First-principles data

| Crystal | Symmetry | Functional | Result |
|---|---|---|---|
| ZrTi₄Ru | C2/m, #12 | r2SCAN meta-GGA | interband ε2 (3 eV) 20; interband ε2 (5 eV) 10 |
| Pt₅Cu | C2/m, #12 | r2SCAN meta-GGA | interband ε2 (0.5 eV) 171; interband ε2 (0.75 eV) 117; interband ε2 (1 eV) 61; interband ε2 (1.25 eV) 37; interband ε2 (1.5 eV) 29; interband ε2 (2 eV) 19 |
| ScAlGe₂ | P4/mmm, #123 | r2SCAN meta-GGA | interband ε2 (3 eV) 17; interband ε2 (5 eV) 9.0 |
| Ca2Ni4Ge3P | P-4m2 | r2SCAN meta-GGA | interband ε2 (0.5 eV) 69; interband ε2 (0.75 eV) 44; interband ε2 (1 eV) 37; interband ε2 (1.25 eV) 26; interband ε2 (1.5 eV) 15; interband ε2 (2 eV) 9.7 |
| CuAgIn | Pnma, #62 | r2SCAN meta-GGA | interband ε2 (3 eV) 8.1; interband ε2 (5 eV) 3.6 |
| Ca5Au6 | Immm | r2SCAN meta-GGA | interband ε2 (0.5 eV) 53; interband ε2 (0.75 eV) 26; interband ε2 (1 eV) 13; interband ε2 (1.25 eV) 8.3; interband ε2 (1.5 eV) 6.9; interband ε2 (2 eV) 9.0 |
| Ba₂LaMg | P4mm, #99 | r2SCAN meta-GGA | interband ε2 (3 eV) 5.1; interband ε2 (5 eV) 2.5 |
| Y₄Rh₂Pd | R3̄m, #166 | r2SCAN meta-GGA | interband ε2 (0.5 eV) 38; interband ε2 (0.75 eV) 33; interband ε2 (1 eV) 28; interband ε2 (1.25 eV) 23; interband ε2 (1.5 eV) 20; interband ε2 (2 eV) 15 |
| Y₄Pt₂In₅ | P2/m, #10 | r2SCAN meta-GGA | interband ε2 (3 eV) 12; interband ε2 (5 eV) 6.9 |
| LaPtGa₂Al | Imm2, #44 | r2SCAN meta-GGA | interband ε2 (3 eV) 13; interband ε2 (5 eV) 8.8 |
| CePd₆Cd | P4/mmm, #123 | r2SCAN meta-GGA | interband ε2 (0.5 eV) 21; interband ε2 (0.75 eV) 44; interband ε2 (1 eV) 31; interband ε2 (1.25 eV) 26; interband ε2 (1.5 eV) 25; interband ε2 (2 eV) 21 |
| V2Fe3Zn | P4/mmm | r2SCAN meta-GGA | interband ε2 (0.5 eV) 47; interband ε2 (0.75 eV) 44; interband ε2 (1 eV) 40; interband ε2 (1.25 eV) 40; interband ε2 (1.5 eV) 37; interband ε2 (2 eV) 29 |
| Cu₃Au₃Al₂ | Immm, #71 | r2SCAN meta-GGA | interband ε2 (3 eV) 9.4; interband ε2 (5 eV) 4.7 |
| La₂PdAu₂ | C2/m, #12 | r2SCAN meta-GGA | interband ε2 (3 eV) 10; interband ε2 (5 eV) 6.6 |
| NiCu₅Zn₂ | Pbam, #55 | r2SCAN meta-GGA | interband ε2 (3 eV) 7.2; interband ε2 (5 eV) 7.4 |
| Mg2NiCuGa4 | Amm2 | r2SCAN meta-GGA | interband ε2 (3 eV) 21; interband ε2 (5 eV) 6.2 |